Calculated properties

At the DFT (r2SCAN) level, Pt at the Al position in vanadium aluminum carbide [P6₃/mmc] shows a magnetic moment of Pt of 0 μB, a relaxation volume of 2.3 Å³, a shortest Pt-V distance of 2.76 Å and a shortest Pt-Al distance of 2.79 Å.